Computed values

When a Pt-on-Mn substitution in Ba3Mn2WO9 (space group P-3m1) (1 in every 4 substituted) is calculated with DFT-HSE06 (remark: doubtful: it includes the strain energy of another functional's geometry), the substitutional energy is 3.6 eV.
We ran DFT-r2SCAN on FeAl5 (001) (space group Pmma) (6.9-Å-thick slab) and found that its work function Φ is 4.3 eV.
We ran MS-B86bl on the (11-20) surface of mitrofanovite Pt3Te4 (space group R-3m) (4.0 Å film) and found that its density of states N(E) averaged over approximately EF ± 0.2 eV is 0.649 states/eV per atom.
We ran DFT-PBEsol on neutral Ru on the Ti site in TiRuIrSn (space group I-4m2) (32 atoms/cell) and found that its density of states N(E) averaged over approximately EF ± 0.4 eV is 0.439 states/eV per atom.